DFT results

* Si4GeSn3 (Cmm2): r2SCAN meta-GGA lowest optical phonon at the zone centre (negative if imaginary) 62.21 cm⁻¹
* Cd<sub>3</sub>SbBr<sub>3</sub> (Pm): DFT (PBEsol) formation energy -0.59 eV/atom
* TaMo<sub>2</sub>N<sub>3</sub> (R32): DFT (PBEsol) (remark: without LO-TO splitting) highest zone-center phonon frequency 561 cm-1
* RhNi<sub>3</sub>Zn<sub>4</sub> (P4/mmm): DFT (PBEsol) lowest optical phonon at the zone centre (negative if imaginary) 71.16 cm⁻¹
* Cu<sub>2</sub>CrInO<sub>4</sub> (C2/m): mBEEF (remark: not the ground state) computed band gap 1.17 eV
* YAuO<sub>2</sub> (R-3m): r2SCAN meta-GGA (remark: doubtful: two programs disagree under PBEsol) median energy of the optical transitions 6.663 eV
* CdAgCl<sub>3</sub> (P-31m), in the unit cell of MgAgCl<sub>3</sub>: evGW0@r2SCAN computed band gap 4.59 eV
* InGa3P4 (P3m1): HSE06 hybrid DFT (remark: without LO-TO splitting) highest zone-center phonon frequency 388 cm-1
* KMg<sub>2</sub>Cd<sub>2</sub>As<sub>3</sub> (R-3m): DFT (PBEsol) lowest optical phonon at the zone centre (negative if imaginary) 43.96 cm⁻¹, mean lattice thermal conductivity at 300 K 1.686 W/(m K), lattice thermal conductivity across the c axis at 300 K 2.106 W/(m K), lattice thermal conductivity along the c axis at 300 K 0.846 W/(m K), mean lattice thermal conductivity at 300 K with a single isotope of each element 1.696 W/(m K)
* GaAs (P42/mnm), +1.2% biaxial strain in the (001) plane: HSE06 hybrid DFT lattice constant a 7.026 Å, lattice constant c 3.997 Å, density 4.870 g/cm³, mean distance to the nearest neighbour 2.455 Å, shortest distance from Ga to its first shell of neighbours 2.455 Å, longest distance from Ga to its first shell of neighbours 2.505 Å; vs lab value: unstrained GaAs (F-43m): density = 5.3169 g/cm³ (single crystal, 298 K)
* MoNi (Pmma), on the lattice of MoIr: optB88-vdW density of states within about 0.2 eV of the Fermi level 1.106 states/eV per atom, mean Fermi velocity 2.730 10⁵ m/s
* Pt<sub>3</sub>Se<sub>4</sub>Te<sub>2</sub> (P3m1): HSE06+D3(BJ) elastic constant C33 80.02 GPa, elastic constant C44 62.16 GPa, Poisson's ratio (Hill average) 0.242
* Sb2ScAlO6 (R3m): DFT (PBEsol) volume 12.8 Å³/atom
* LuZrN<sub>2</sub> (R-3m): DFT (PBEsol) resistivity times mean free path, ρλ (mean over directions) 10.95 10⁻¹⁶ Ω m², resistivity times mean free path, ρλ (in the basal plane) 11.09 10⁻¹⁶ Ω m², resistivity times mean free path, ρλ (along c) 10.69 10⁻¹⁶ Ω m², Poisson's ratio (Hill average) 0.202, longitudinal speed of sound in a polycrystal 6.774 km/s, transverse speed of sound in a polycrystal 4.138 km/s
* monochlorogermane (GeH<sub>3</sub>Cl) (Cmc2<sub>1</sub>): G0W0+BSE binding energy of the lowest direct exciton 1.556 eV, energy of the lowest bright exciton 6.814 eV, refractive index at 589 nm with excitons 1.655
* Ba2Cu3Se5 (Cmmm): MACE-MPA-0 (machine-learned potential) formation energy -0.82 eV/atom